| crystal | symmetry | system | theory | remark | result |
|---|---|---|---|---|---|
| V at the Σ5 (210)[001] symmetric tilt grain boundary in bcc Mo | - | one solute atom per 0.89 nm² | r²SCAN | only its sign was checked against measurements; the fracture surfaces are metastable | solute-induced change in the work of separation per solute atom in the Rice-Wang model, lowest-energy site on either fracture surface (negative = embrittling) -0.07 eV; solute-induced change in work of separation, with the solute at its most stable site on either fracture surface -0.01 J/m² |
| amorphous gallium-zinc oxide (1:5 Ga:Zn) | - | O atom (bonded to 2 Ga and 1 Zn; 3.07 Å from the defect) at an O vacancy with one H 2.3 Å away (charge -1; as H on metal; the missing O was bonded to 2 Ga and 1 Zn; the metals nearest to the vacant site are Ga at 1.6 Å, Ga at 1.8 Å, Zn at 2.5 Å, Zn at 2.9 Å and Zn at 3.3 Å) | r²SCAN | not checked against measurements; a learned potential made the glass; metals trap two of the electrons, and in HSE06 such forms are almost never as stable as charge +1; without the cell's charged background, about 0.2 eV higher per unit of positive charge; with the core hole its sign may differ | initial-state O 1s binding energy relative to the average for oxygen in the defect-free film -0.45 eV; ΔE_B(O 1s, initial state) with respect to the same site in the defect-free cell -0.28 eV |
| β-Si3N4 | P6_3/m | substitutional mercury impurity at the silicon site, charge 0, spin 1, about Cs symmetry, nucleus: Si with 4 N at 1.71 to 1.73 Å, 1.73 Å from the atom with the most spin | DD-PBE0 on HSE06 geometries | - | atomic spin population (Voronoi partitioning) 0.007 electrons |
| sphalerite-type ZnS(110) with one H2S for each top-layer Zn, one third of them dissociated into SH and H | - | surface Zn atom (bonded to 3 S, and to N of the adsorbate; 2.0 Å below the adsorbate-free surface's top heavy atom) beside reacted aniline (bonded to the surface, from which H2S came loose), coverage = 0.82/nm2 | r2SCAN+rVV10 | the surface is metastable, as it has a lower form; other products may be lower | shortest Zn–S bond 2.26 Å; distance from Zn to its farthest bonded S neighbor 2.41 Å; d(Zn–N_ads) 2.08 Å |
| (2×1)-reconstructed Si0.25Ge0.75(001) surface terminated with hydrogen except at the reaction site | - | band of the antisymmetric stretch of H bonded to B and Si (mixed with the symmetric stretch of H bonded to B and Si; one mode per cell) at the reacting site after the step B2H6(g) → BH3* + BH3(g) (at the two atoms of one dimer (bare Si and bare Si)), A_cell = 2.5 nm² | PBEsol | not checked against measurements; the product may have lower forms | IR band intensity per simulation cell (electric field along the surface normal) 4.6 km/mol |
| five-coordinate site of α-AlF3(01-12) | - | reaction Al* + F* + CH3COOH(g) → Al(CH3COO)* + HF(g) at a top Al atom (originally bonded to 5 F), A = 1.92 nm² per surface cell | ωB97M-V//r2SCAN+rVV10 | not checked against measurements | reaction energy for uptake of the ligand -1.28 eV |
| substitutional Bi on the Ni site in amorphous Ni55W45 | - | site average | PBEsol on r2SCAN geometries | not checked against measurements; a learned potential made the glass | ΔE_sub, reference: bulk Bi, bulk Ni 2.52 eV |
| TiGe2(001) | Fddd | C54 structure, axes b < a < c, 17.5 Å slab, cut between atomic planes 2.19 Å apart, with Ti and Ge outermost on both sides, reconstructed in a cell of 5.04 × 8.63 Å, for the outermost Ge atom | r²SCAN | the slab may have begun to change phase, so it may depend on the thickness | Bader charge -0.78 e; nearest-neighbor Ge-Ge distance 2.404 Å |
| perovskite superlattice with CaTiO3 and CaZrO3 layered parallel to the (110) plane | - | alternating 1 and 1 cation planes, zero stress | LDA | not checked against measurements | ΔE vs. 0.5 CaTiO3 (perovskite) + 0.5 CaZrO3 (perovskite) 96.7 meV per formula unit |
| GaAl7N8 | Cm | substitutional manganese impurity at the aluminum site, chemically ordered alloy, 4b site, 4 N neighbors, mean bond length 1.89 Å | DD-RSH-CAM | less sure for a partly filled d or f shell; this method missed its lab check | (+2/+1) thermodynamic transition level above the valence band edge 0.51 eV; (+2/+1) thermodynamic transition level below the conduction band edge 5.48 eV; (+1/0) thermodynamic transition level above the valence band edge 1.15 eV; (+1/0) thermodynamic transition level below the conduction band edge 4.83 eV; (0/-1) thermodynamic transition level above the valence band edge 2.32 eV; (0/-1) thermodynamic transition level below the conduction band edge 3.66 eV |
| hydroxylated monoclinic HfO2 (-111) facet with 2.3 terminal OH and 2.3 μ-OH groups per nm² | - | O atom (bonded to C and Ti) of intact adsorbed Ti(OMe)4, coverage = 0.76/nm2 | r2SCAN ΔSCF on r2SCAN+rVV10 geometries | its lab check passed, but had no case like this; a bond of the surface opens | binding energy E_b of the oxygen 1s level with respect to the vacuum level of the surface without adsorbates (calibrated to one measured line) 537.48 eV; O 1s core-level shift with respect to the substrate line 2.27 eV; O 1s BE shift from the substrate line (initial-state part only) 1.67 eV; final-state relaxation term in BE(O 1s) − BE(substrate O 1s) 0.60 eV |
| beta-Ga2O3 | - | zinc–gallium defect pair (Zn_Ga–Ga_i), q = +2, 4-fold coordinated Ga site, host Ga–O bond lengths 1.84–1.87 Å | r²SCAN | such values missed their lab check, which had only other elements | initial-state Ga 2p BE shift vs. pristine bulk (one atom, 1.3 Å from defect center) 1.27 eV; initial-state Ga 2p BE shift vs. pristine bulk (one atom, 3.0 Å from defect center) 0.55 eV; initial-state Ga 2p BE shift vs. pristine bulk (one atom, 3.6 Å from defect center) 1.10 eV; mean Ga 2p BE shift vs. defect-free bulk in the initial-state approximation (2 atoms 3.7 Å from the defect centre, lower-valued of 2 groups at this distance) 0.70 eV; initial-state ΔE_B(Ga 2p) w.r.t. perfect crystal (one atom at r = 3.7 Å from defect center, higher-valued of 2 site types at this r) 1.13 eV |
| HfSiO4 | I41/amd | Mn on Hf's site, charge 0, spin 3/2, about C2v symmetry, nucleus: Hf with 8 O at 2.09 to 2.27 Å, 3.47 Å from the atom with the most spin, mean of 2 alike | r2SCAN on HSE06 geometries | - | atomic spin population (Voronoi partitioning) 0.001 electrons |
| S adatom on single-layer 1T-ZrS2 | - | - | r2SCAN+rVV10 | not checked against measurements | adsorption energy referenced to the isolated gas-phase atom (negative if bound) -2.289 eV |
| Nb3Al | Pm-3n | free-standing [100] NW (diameter 0.83 nm), 16-atom Al4Nb12 repeat unit, axial transport at 300 K, atomic-sphere projection | r²SCAN | magnetic here, unlike the bulk, perhaps spuriously; another spin state competes; another spin state is nearly tied, and may conduct very differently; very sensitive to the Fermi level | ballistic conductance fraction at undercoordinated sites 95.0 % |
| NbB2 | P6/mmm | Os on B's site | r²SCAN | not checked against measurements; the ideal crystal is unstable in this method | solution energy of Os relative to bulk Os and bulk B 3.49 eV |
| the gas-phase dissociation YH(OiPr)2 → YH(OiPr) + OiPr | - | - | PBE0-D3(BJ)//ωB97X-D3(BJ) | not checked against measurements | bond cleavage energy at 0 K 4.77 eV |
| WC | P-6m2 | one N atom captured by the C monovacancy, N adjacent to 6 W and 2 C | r²SCAN | - | minimum N-W distance 2.21 Å; minimum N-C distance 2.83 Å; off-center displacement of N from the vacancy at the nearest ideal C site 0.00 Å |
| gas-phase addition reaction between Ta((CH3)3CN)(N(CH3)2)3 and BCl3 that gives Ta(BCl2NC(CH3)3)(N(CH3)2)3Cl | - | - | ωB97X-D3(BJ) | - | ΔS_TS (298 K, 1 bar, singlet, step 2 of 2, vs. separated reactants) -212.0 J/(mol K); ΔZPVE (TS minus isolated reactants, singlet PES, step 2 of 2) 9.7 kJ/mol |
| α-Al2O3 | R-3c | Hg on Al's site, charge +2, spin 1/2, about C1 symmetry | HSE06 | - | integrated spin density summed over all Al sites -0.01 electrons; integrated spin density summed over all Hg sites 0.17 electrons; integrated spin density summed over all O sites 0.84 electrons |
| C54-type TiSi2(001), clean and reconstructed, after O adsorption at 11.5 nm⁻² | - | removal of one surface atom as TiO2(g), A = 1.57 nm² per surface cell | rev-vdW-DF2//r2SCAN+rVV10 | not checked against measurements; a rebuilt layer, which a real surface needn't reach; an upper bound; r2SCAN+rVV10's magnetism here may be an artefact | E_removal (easiest site found, any ligands from the surface) 7.03 eV |
| amorphous In-Ga-Zn oxide (In:Ga:Zn = 3:2:1) | - | Ga atom (bonded to 5 O; 2.38 Å from the defect) at interstitial H (charge -1; as a hydroxyl; nearest metals Ga at 2.4 Å, Ga at 2.5 Å, In at 2.6 Å, In at 2.9 Å and Ga at 3.3 Å) | LAK on r2SCAN geometries | such values missed their lab check; a learned potential made the glass; metals trap two of the electrons, and in HSE06 such forms are almost never as stable as charge +1; the sign means little, as η is near 1 | C_Q(⁷¹Ga) -22.4 MHz |
| reaction AlH(CH3)2* → AlH(CH3)* + CH3* on the Al/Rh termination of RhAl(110) precovered by Cl at 5.9 per nm² | - | lateral cell area: 1.01 nm² | harmonic transition-state theory on optB88-vdW//rev-vdW-DF2 | the same calculation in rev-vdW-DF2 missed its lab check on clean surfaces' barriers; a bond is so stretched that an adsorbate may be little more than its pieces; the layer rearranges into a higher form than its reference, and a lower one may exist; it may split as it lands; no saddle, and the path may rise further | decadic logarithm of the forward rate coefficient in s⁻¹ at 200 °C 8.9; decadic logarithm of the forward rate coefficient in s⁻¹ at 300 °C 9.5; decadic logarithm of the forward rate coefficient in s⁻¹ at 400 °C 9.9 |
| NiAl (110) surface, bare before adsorption, with 13.0 × 10¹⁴ N atoms/cm² adsorbed | - | reaction NH3(g) → N(surface) + 3/2 H2(g), A = 0.92 nm² per surface cell | RPBE//r2SCAN+rVV10 | r2SCAN+rVV10 missed its lab check; a rebuilt layer, which a real surface needn't reach; its electronic state is in doubt; r2SCAN+rVV10's magnetism here may be an artefact | ΔE_r averaged over coverage from 0 to this value 0.67 eV |
| Ge4Se3S | P-1 | substitutional iodine impurity at the selenium site, alloy with ordered site occupancy, 2i crystallographic site with 3 adjacent germanium atoms, 2.57 Å away on average | HSE06 | this method missed its lab check | (+1/-1) thermodynamic transition level above the valence band edge 1.33 eV; (+1/-1) thermodynamic transition level below the conduction band edge 0.14 eV |
| the product complex of the gas-phase ligand exchange Zr(N(CH3)2)4 + AlH3 → ZrH(N(CH3)2)3 + AlH2(N(CH3)2) | - | singlet | ωB97X-D3(BJ) | - | entropy difference ΔS vs. free reactants (298 K, 1 bar) -187.3 J/(mol K); additional inter-reactant N–Al bond distance 1.92 Å; Mayer bond order for the additional inter-reactant N-Al bond 0.66; overall charge on the first reactant's atoms by Hirshfeld (stockholder) partitioning 0.23 e |
| amorphous Al2O3 on amorphous InGaZn4O7 | - | Al atom (bonded to 5 O at 1.80 to 1.98 Å; 2.0 Å from the defect's centre; at the interface) at an O vacancy (charge +2; 0.1 Å into the amorphous Al2O3 from the interface) in a stack | HSE06 ΔSCF | atoms' shifts narrowly missed their lab check; one small model of the interface; includes a wider rearrangement of the stack; the frozen core made Al's shifts 12% off in test molecules | E_B(Al 2p, with defect) − E_B(Al 2p, same atom without defect) 0.91 eV |
| Al(CH3)F2 at Al-terminated ZrAl3(110) (D0₂₃ phase) | - | - | optB88-vdW//rev-vdW-DF2 | the same calculation in rev-vdW-DF2 missed its lab check | energy of adsorption (negative = exothermic) -2.01 eV; formation energy w.r.t. Al(s) + CH4(g) + HF(g) + H2(g) -4.36 eV |
| Si dangling bond (backed by two Si and one Ge) with N in place of the Si near the interface of HfO2/SiO2 on Si0.5Ge0.5(001) strained to Si | - | d = 0.6 Å into Si0.5Ge0.5, measured from interface 1 (SiO2 on the upper (001) face of Si0.5Ge0.5) | HISS | one site in one model; one charge is only metastable; the same calculation in HSE06 missed its lab check | -1/-2 trap level above the Si0.5Ge0.5 valence band edge 1.08 eV |
| bilayer of α-In2Se3-type Ga2S3 (fourfold side down) sliding from AbBcA BaAcB to AbBcA CbBaC stacking | - | stacking listed bottom to top, anions in uppercase | rev-vdW-DF2 | not checked against measurements; this method probably binds layers somewhat too strongly | interlayer binding energy (in AbBcA BaAcB stacking) 16.54 meV/Å² |
| rutile SnO2 | P42/mnm | Nb on Sn's site, charge +1 | HSE06 (partly with r2SCAN force constants) + T-matrix | not checked against measurements; the defect's scattering is probably a little low; a charged defect's resonance can depend on the cell's size; the change in the bonds probably reaches beyond the atoms calculated | lowest-lying phonon scattering resonance frequency, phase-shift derived, sharp or broad 2.7 THz |
| 2H-WS2 (P63/mmc) with Mn on 4.17% of the W sites (7.7×10²⁰ cm⁻³) | - | bulk layered crystal, periodic array of neutral dopants, at the undoped r2SCAN+rVV10 lattice, site symmetry mm2, no spin-orbit coupling | LAK on r2SCAN+rVV10 geometries | not checked against measurements; another form is close in energy, and other methods may prefer it; the valence band edge is ill-defined | majority-spin VB edge shift (doped − undoped), lowest split level -0.331 eV; spectral weight w of the lowest-lying sublevel of the majority-spin valence-band edge 41 %; energy shift on doping of the second-lowest component of the split valence band maximum in the majority-spin channel 0.090 eV; spectral weight of the second-lowest majority-spin level derived from the valence-band edge 33 %; energy shift on doping of the third-lowest valence-band-edge state, majority spin 0.531 eV; spectral weight of the third-lowest level into which the valence band edge splits, majority spin 23 % |